compound	symmetry	case	method	strain-induced change in total energy [meV per atom]	uniaxial stress (tension positive) [GPa]
Mg2CdZnO4	R-3m	+1% uniaxial strain along [0001]	DFT-PBEsol	0.693	2.465